Simulation summary

crystal	symmetry	method	remark	result
BaPbMnTcO6	F-43m	SCAN	-	largest site-resolved magnetic moment 2.23 μ_B; volume magnetization μ0M 0.00 T
SrOs₃RhB₄	Pc	DFT-r2SCAN	the magnetic order is undecided	largest site-resolved magnetic moment 0.07 μ_B; volume magnetization μ0M 0.03 T; unsigned degree of spin polarisation at EF 1 %; min(E_non-FM) − EFM 0.0 meV per magnetic atom
Zr2Al	Cmmm	DFT-r2SCAN	the magnetic order is undecided	largest site-resolved magnetic moment 0.18 μ_B; volume magnetization μ0M 0.00 T; unsigned degree of spin polarisation at EF 0.00 %; min(E_non-FM) − EFM -3 meV per magnetic atom
YCl₂	P6₃/mmc	DFT-PBEsol	the magnetic order is undecided	largest site-resolved magnetic moment 0.31 μ_B; volume magnetization μ0M 0.00 T; unsigned degree of spin polarisation at EF 0.00 %; min(E_non-FM) − EFM -3 meV per magnetic atom
MnPd₇	Fm3̄m	DFT-r2SCAN	-	largest site-resolved magnetic moment 4.27 μ_B; volume magnetization μ0M 0.63 T; min(E_non-FM) − EFM 28 meV per magnetic atom
Na₂Fe₄CrV₅O₁₆	C222₁	r2SCAN+U	-	largest site-resolved magnetic moment 3.73 μ_B; volume magnetization μ0M 0.27 T; min(E_non-FM) − EFM -161 meV per magnetic atom
DyCuO3	Pnma	r2SCAN+U+rVV10	4f moments left out	largest site-resolved magnetic moment 0.85 μ_B; volume magnetization μ0M 0.00 T
Y₄ScRu₃	P4/mmm	DFT-r2SCAN	the magnetic order is undecided	largest site-resolved magnetic moment 0.72 μ_B; volume magnetization μ0M 0.00 T; unsigned degree of spin polarisation at EF 0.00 %; min(E_non-FM) − EFM -2 meV per magnetic atom